DFT results

## Y2HfGeO7 (Cm), at 7.5 GPa
DFT-PBE results
calculated lowest direct bandgap: 2.343 eV

## Heusler LiPd$_2$Ge
DFT (LDA) results
mean atomic volume: 13.1 Å^3/atom

## MnFeCo$_3$Ni$_3$ (No. 166)
SevenNet-0 (machine-learned potential) results
bulk elastic modulus: 129 GPa

## Ga$_3$PAs$_2$ (No. 156), under biaxial strain of +0.75% in the (0001) plane
DFT-PBE results
mean atomic volume: 23.0 Å^3/atom

## MnFe$_4$Co$_2$ (No. 42), under biaxial strain of -0.8% in the (001) plane
MEAM (force field) results
mean atomic volume: 11.5 Å^3/atom

## rock-salt cesium chloride, under biaxial strain of +1% in the (001) plane
DFT-PBEsol results
E$_{strained}$ − E$_{unstrained}$: 0.743 meV per atom
mean in-plane stress σ$_∥$ (positive = tensile): 0.349 GPa

## W$_3$MoS$_4$Te$_4$ (No. 6)
vdW-DF-C09 results
remark: doubtful: it includes the strain energy of another functional's geometry
formation energy per atom: -0.49 eV atom⁻¹

## Nb2CN (P4/nmm), -0.8% uniaxial strain along [001]
DFT-r2SCAN results
unit-cell edge length a: 3.142 angstrom
c-axis length: 8.863 angstrom
density ρ: 8.039 g/cc
average nearest-neighbor distance: 2.196 angstrom
shortest N–neighbor distance in the first coordination shell: 2.222 angstrom
maximum first-shell bond length around nitrogen: 2.245 angstrom

## H$_{12}$CuGeN$_2$O$_6$ (No. 2)
rev-vdW-DF2 results
average electron effective mass: 2.92 m_e

## ordered Bi$_2$S$_{1.5}$Se$_{1.5}$, 2D form
DFT-PBE results
unit-cell edge length a: 4.116 angstrom
lattice parameter b: 7.134 angstrom
average nearest-neighbor distance: 2.832 angstrom
thickness d from the bottommost to the topmost atom: 6.967 angstrom

## GeC$_{11}$ (No. 187)
GFN1-xTB (tight binding) results
min. optical phonon freq. at Γ (imag. as negative): -934.4 cm^-1

## Sc$_2$GaN$_3$ (No. 71), at a pressure of 10 GPa
DFT-r2SCAN results
calculated lowest direct bandgap: 2.114 eV